IrRu2Sc3 [No. 123], Ru_{Sc}^0 center (next to 4 Ir and 4 Ru), periodic cell with 24 atoms; TM; DOS within ~0.4 eV of EF: 0.632 states/eV per atom
Ni6BSn2 [No. 225], (111) facet, film thickness 8.7 Å; r2SCAN+rVV10; γ_surf: 1.64 J m⁻²